Q: What does r2SCAN with HSE06 band edges give for Mg on Zn's site in Mg2ZnSe2S (Cmc21) (in the growth that favours it most)?
A: The formation energy with Fermi level in mid gap is -0.10 eV.

Q: What does r2SCAN+rVV10 with HSE06 band edges give for Li substituting for Be in K4BeP2 (R-3m, #166) (in the growth that favours it most) (remark: further charges may be stable)?
A: The formation energy with Fermi level at valence band top (charge 0) is 0.88 eV and the formation energy with Fermi level at valence band top (charge -1) is 1.99 eV.

Task: estimate the HSE result for the Y–Cu complex (Y_Hf–Cu_i) in monoclinic HfO2 (P21/c, #14) (remark: the host may rearrange around Y_Hf(+1)).
Answer: binding energy (positive if they attract) (Fermi level at the host's own trapped hole's level) 0.39 eV

Task: estimate the r2SCAN with HSE06 band edges result for a Ru-on-Y antisite defect in NaYRuH6 (F-43m, #216) (remark: further charges may be stable).
Answer: transition level above valence band (+1/0) 1.80 eV, transition level below conduction band (+1/0) 2.15 eV, transition level above valence band (0/-1) 2.40 eV, transition level below conduction band (0/-1) 1.55 eV, transition level above valence band (-1/-2) 3.52 eV and transition level below conduction band (-1/-2) 0.43 eV

Task: estimate the r²SCAN result for a (010)-oriented surface of Cu2InAlSeS3 (P1, #1) (top layer Se, then In, from the bulk band edges).
Answer: electron affinity 4.23 eV

Task: estimate the r²SCAN result for Cu in dilute solid solution in TiVN2 (P4/mmm, #123) (remark: it replaces V; with a chemical potential of -1.68 eV for the replaced atom).
Answer: heat of solution from its element 1.59 eV

Task: estimate the r2SCAN+rVV10 with HSE06 band edges result for La substituting for Ca in Ba2CaBi2 (Cmc21, #36) (in the growth that favours it most).
Answer: formation energy with Fermi level at valence band top (charge +1) 0.04 eV and formation energy with Fermi level at valence band top (charge 0) 1.38 eV

Q: What does r²SCAN give for a (101)-oriented surface of ScPd2In4 (P4/mmm, #123) (top layer half a layer of Sc, then In)?
A: The tensile surface stress averaged over directions is 1.0 N/m.

Q: What does r2SCAN+rVV10 with HSE06 band edges give for a S monovacancy in CuScSb2S5 (Cmc21, #36) (site 4a at 0 0.15 0.43) (remark: further charges may be stable)?
A: The transition level above valence band (+2/0) is 0.70 eV and the transition level below conduction band (+2/0) is 0.87 eV.

Q: What does r²SCAN give for a random alloy of Mn0.5Fe0.5Sn2 (I4/mcm)?
A: The mean sizes of spin moments in atomic spheres (Fe) is 2.59 μB and the mean sizes of spin moments in atomic spheres (Mn) is 3.49 μB.

Q: What does HSE give for the Ge–Mg complex (Ge_Zr–Mg_Zr) in baddeleyite (ZrO2) (remark: the host may rearrange around Ge_Zr–Mg_Zr(0))?
A: The transition level above valence band (0/-2) is 1.60 eV and the transition level below conduction band (0/-2) is 3.61 eV.

Q: What does r2SCAN with HSE06 band edges give for a Cu-on-Ba antisite defect in BaCu2SnS4 (P3121, #152) (in the growth that favours it most)?
A: The formation energy with Fermi level at valence band top (charge 0) is 2.10 eV, the formation energy with Fermi level at valence band top (charge -1) is 2.17 eV, the formation energy with Fermi level at valence band top (charge -2) is 4.42 eV and the formation energy with Fermi level at valence band top (charge -3) is 5.44 eV.

Task: estimate the r²SCAN result for a (101)-oriented surface of Nd2Ni2Al (Immm, #71) (top layer Al, then Nd and, on the other side, top layer Nd, then 2 Ni).
Answer: mean surface energy 1.40 J/m² and mean tensile surface stress averaged over directions 1.1 N/m

Task: estimate the r2SCAN with HSE06 band edges result for W substituting for Al in AlN (in the growth that favours it most).
Answer: formation energy with Fermi level in mid gap 3.22 eV

Q: What does r2SCAN with HSE06 band edges give for Li substituting for Be in La3BeAlS7 (P63, #173)?
A: The transition level above valence band (+1/0) is 0.51 eV, the transition level below conduction band (+1/0) is 2.49 eV, the transition level above valence band (0/-1) is 0.56 eV and the transition level below conduction band (0/-1) is 2.44 eV.

Task: estimate the HSE result for a (111)-oriented surface of Bi2O2(SeO4) (Ccce, #68) (top layer O, then 2 Bi, from the bulk band edges).
Answer: electron affinity 3.42 eV

Task: estimate the r2SCAN with HSE06 band edges result for a N-on-Sn antisite defect in orthorhombic MgSnN2.
Answer: unpaired electrons (charge +1) 0.00 and unpaired electrons (charge 0) 1

Q: What does r2SCAN+rVV10 give for C18H4CuF10N2O4 (P-1, #2)?
A: The net moment is 0.00 μB/atom.

Task: estimate the r2SCAN on a learned potential's paths result for Ge_i diffusion in TiSi2-type TiGe2 (path: the easiest that leads in all three directions).
Answer: migration barrier in all three directions 0.20 eV

Task: estimate the HSE result for N on O's site next to N on O's site in α-quartz GeO2 (P3121).
Answer: net spin moment (charge +1) 1 μB, net spin moment (charge 0) 0 μB and net spin moment (charge -2) 0 μB

Q: What does r²SCAN give for Mo in dilute solid solution in MnFe6Ga6 (Immm, #71) (remark: it replaces Mn)?
A: The heat of solution at saturation is 0.69 eV and the change of volume is -1.2 Å³ per solute atom.

Task: estimate the r2SCAN+rVV10 with HSE06 band edges result for an O monovacancy in tetragonal BiOCl (remark: further charges may be stable).
Answer: emission width at 300 K (hole capture at charge 0) 0.50 eV

Q: What does r²SCAN give for a chemically disordered alloy of Cu3As0.875Sb0.125Se4 (I-42m, #121)?
A: The volume is 21.6 Å³/atom.

Task: estimate the r2SCAN+rVV10 result for a (001)-oriented surface of KTlBr4 (Pnna, #52) (top layer 2 Br, then TlBr2, from the bulk band edges).
Answer: electron affinity 5.29 eV